Computed values

Compound; Symmetry; Functional; Result
trigonal K2TiF6 (potassium titanium fluoride); P-3m1; r2SCAN; "elastic constant (C11) 65.5 GPa; elastic constant (C12) 23.4 GPa; elastic constant (C13) 19.0 GPa; elastic constant (C33) 53.5 GPa; elastic constant (C44) 13.2 GPa; elastic constant (C14) -3.1 GPa"
monoclinic Na2PdO3 (sodium palladium oxide); C2/m; r2SCAN; elastic constant (C46) 19.7 GPa